Computed values

* Mo3VSe3Te5 (P3m1), at 1.5 GPa: rev-vdW-DF2 net magnetic moment 0.07 μB per atom
* MnGa2 (No. 123): r²SCAN+SOC net magnetic moment 0.71 μB per atom
* PtNi4 (No. 139), FM: v2-sregTM net magnetic moment 0.58 μB per atom
* FeCo4In5 (No. 123): OFR2 net magnetic moment 0.49 μB per atom